According to HSE06, a P-on-Ga antisite in zinc-blende gallium(III) phosphide [#216] (charge +1, spin 1/2, about C3v symmetry, nucleus: P with 1 P at 2.25 Å and 3 Ga at 2.39 to 2.43 Å, 3.92 Å from the atom with the most spin, mean of 3 alike) (remark: the isotropic part lacks core polarization) has an isotropic ³¹P hyperfine coupling a of 47.2 MHz and an axial ³¹P hyperfine coupling b (A∥ = a + 2b) of 16.6 MHz.